Compound, Space group, Case, Method, Remark, Result
FeSi-type chromium monogermanide, -, "(0 0 1) surface, 7.1 Å thick layer", GGA-PBEsol, doubtful, mean nearest-neighbour distance 2.353 Å; vertical distance between the film's topmost and bottommost nuclei 5.831 Å; closest atom–atom distance 2.206 Å
SrZrPd₂, #123, "(1 1 0) surface, 4.8 Å thick layer", r²SCAN, -, calculated band gap 0.00 eV
Cs3CoH6, Fm-3m, -, r²SCAN, -, volume 17.8 Å³/atom
Zr₈CN₂, #12, -, r²SCAN, -, DOS within ~0.4 eV of EF 0.601 states/eV per atom
NaCdPS4, I-4, -, GGA-PBEsol, -, calculated band gap 2.79 eV
MgTi₄InC₂, #187, -, LAK, -, DOS within ~0.4 eV of EF 0.514 states/eV per atom
Sc₄GeS₂, #11, "aluminum-for-germanium substitution, 1 in every 4 substituted", r²SCAN, -, ΔE_sub 1.40 eV
NbCo₂Te₃, #11, "nanosheet, 2 ML", r2SCAN+rVV10, -, work function φ 4.59 eV
ZrRuFeSn, #216, "(1 1 0) surface, 6.7 Å thick layer", PBEsol+DMFT, -, maximum long-time d-shell magnetic moment in the paramagnetic phase 1.845 Bohr magnetons; maximum short-time (τ = 0) d-shell moment 2.341 Bohr magnetons; quasiparticle mass enhancement factor m*/mb 2.637
YMgZn₁₁, #1, two widely spaced dopants, vdW-DF, doubtful: it includes the strain energy of another functional's geometry, defect–defect interaction energy (negative if attractive) -0.017 eV
TaW2Mo, Imm2, "neutral W-on-Mo antisite, 36-atom cell", HSE, -, DOS within ~0.4 eV of EF 0.329 states/eV per atom
Ca₂Mg₆Y, #191, "neutral calcium on the magnesium site, 27-atom simulation cell", r²SCAN, -, average outward breathing displacement of the defect's nearest neighbours 0.088 Å; greatest distance moved by any host atom 0.130 Å
Cd₂SeS, #65, -, r²SCAN, -, volume 28.5 Å³/atom
BaCoSeSO8, Cm, -, GGA-PBEsol, -, 589 nm reflectivity 11.50 %; n at 589 nm 2.025; absorption index k at 589 nm 0.041; n at 193 nm 1.903; absorption index k at 193 nm 0.394
Ti6Al2N, P-3m1, "Ge substituting for Al, 1 in 6", LDA, doubtful: it includes the strain energy of another functional's geometry, ΔE_sub -0.64 eV
Zn₇Al, #139, "(1 0 0) surface, 9.7 Å thick layer", r2SCAN+D3(BJ), -, calculated band gap 0.00 eV